When SnO (Pmn2<sub>1</sub>) is calculated with PBEsol+D3(BJ) (remark: doubtful: it includes the strain energy of another functional's geometry), the energy relative to the Cmc21 structure is 10.91 meV/atom.